formula & system & functional & r_Mo–H (bond cleaved in the reaction) [angstrom] & Mayer bond order of the Mo–H bond broken in the reaction & r_Zn–C (bond cleaved in the reaction) [angstrom] & Mayer bond order of the Zn–C bond broken in the reaction & separation of the molybdenum and carbon atoms between which the reaction forms a bond [angstrom] & Mayer bond order (MBO) of the Mo–C bond created during the reaction \\
\hline
the reactant complex of the gas-phase ligand exchange MoHCp(CO)3 + Zn(C2H5)2 → Mo(C2H5)Cp(CO)3 + ZnH(C2H5) & singlet & ωB97X-D3(BJ) & 1.70 & 0.71 & 1.97 & 0.97 & 4.28 & 0.00 \\